Computed values

## rhombohedral Al4C3 (space group R-3m), +4.5% biaxial strain in the (0001) plane, other dimensions held
PET-MAD-S 1.6+D3(BJ) (machine-learned potential) results
energy relative to the unstrained structure: 54.60 meV atom⁻¹
avg. in-plane stress (+ = tension): 15.54 GPa

## NaLiMg<sub>2</sub>F<sub>6</sub> (space group Amm2), -1% (100) biaxial strain
PBEsol results
energy relative to the unstrained structure: 1.337 meV atom⁻¹
avg. in-plane stress (+ = tension): -1.437 GPa

## Hf2GeSiO8 (space group Pm), +3% shear strain between [001] and [010]
PBEsol results
energy relative to the unstrained structure: 3.720 meV atom⁻¹
shear stress τ: 3.777 GPa

## InGa5Al2N8 (space group I-4m2), +1% biaxial strain in the (001) plane
GFN1-xTB (tight binding) results
energy relative to the unstrained structure: 1.097 meV atom⁻¹
avg. in-plane stress (+ = tension): 1.322 GPa

## alpha-boron (space group R-3m), +0.75% strain applied along the [1-100] axis
CHGNet 0.3.0 (machine-learned potential) results
energy relative to the unstrained structure: 0.048 meV atom⁻¹
uniaxial stress σ (positive in tension): 0.235 GPa

## ordered WS<sub>1.5</sub>Se<sub>0.5</sub> (space group Cm), -1.5% strain applied along the [010] axis
PBE+D3(BJ) results
energy relative to the unstrained structure: 3.102 meV atom⁻¹
uniaxial stress σ (positive in tension): -3.598 GPa

## 2H-zinc sulfide, +2.25% [0001] uniaxial strain, lateral dimensions fixed
PBEsol results
energy relative to the unstrained structure: 4.059 meV atom⁻¹
uniaxial stress σ (positive in tension): 3.247 GPa

## Ta<sub>2</sub>NbN<sub>3</sub> (space group P-6), (10-10)-plane biaxial strain: +1%, cell clamped out of plane
PET-OMAD-S (machine-learned potential) results
energy relative to the unstrained structure: 4.602 meV atom⁻¹
avg. in-plane stress (+ = tension): 6.491 GPa